{"formula": "amorphous-phase Ta3N5", "case": "one He atom", "xc": "PBE0-D3(BJ) on r2SCAN+rVV10 geometries", "remark": "not checked against measurements; a learned potential made the glass; in some cells counted from a lower form of the glass", "insertion energy at the most favorable site (from the gas phase, negative when bound, median across 5 cells) [eV]": 0.19}
{"formula": "amorphous-phase As2Se3", "case": "one CH4 molecule", "xc": "r2SCAN on r2SCAN+rVV10 geometries", "remark": "not checked against measurements; a learned potential made the glass", "insertion energy at the most favorable site (from the gas phase, negative when bound, median across 5 cells) [eV]": 0.17}
{"formula": "amorphous-phase WO3", "case": "one N2 molecule", "xc": "r2SCAN on r2SCAN+rVV10 geometries", "remark": "not checked against measurements; a learned potential made the glass; its cells are open ones, with large voids; in some cells counted from a lower form of the glass", "insertion energy at the most favorable site (from the gas phase, negative when bound, median across 3 cells) [eV]": -0.11}
{"formula": "amorphous-phase Ga2O3", "case": "one Ar atom", "xc": "r2SCAN on r2SCAN+rVV10 geometries", "remark": "not checked against measurements; a learned potential made the glass", "insertion energy at the most favorable site (from the gas phase, negative when bound, median across 5 cells) [eV]": 1.16}
{"formula": "amorphous-phase Sc2O3", "case": "one He atom", "xc": "r2SCAN+rVV10", "remark": "not checked against measurements; a learned potential made the glass", "insertion energy at the most favorable site (from the gas phase, negative when bound, median across 5 cells) [eV]": 0.46, "ZPE-corrected solution energy at the most stable site (relative to the free gas, negative if bound, median of 5 cells) [eV]": 0.52}
{"formula": "amorphous-phase SnO2", "case": "one Ne atom", "xc": "r2SCAN+rVV10", "remark": "not checked against measurements; a learned potential made the glass", "insertion energy at the most favorable site (from the gas phase, negative when bound, median across 5 cells) [eV]": 0.48, "ZPE-corrected solution energy at the most stable site (relative to the free gas, negative if bound, median of 5 cells) [eV]": 0.53}
{"formula": "amorphous TiSi2O6", "case": "one NH3 molecule", "xc": "PBE0-D3(BJ) on r2SCAN+rVV10 geometries", "remark": "not checked against measurements; a learned potential made the glass; in some cells counted from a lower form of the glass", "insertion energy at the most favorable site (from the gas phase, negative when bound, median across 5 cells) [eV]": -1.09}